formula, space group, functional, remark, enthalpy of mixing ΔH_mix from the Pm end members Cs2TlInTe2 and Rb2TlInTe2 [meV per atom]
InTlRbCsTe2, Pm, PBEsol+D3(BJ), doubtful: it includes the strain energy of another functional's geometry, -3.045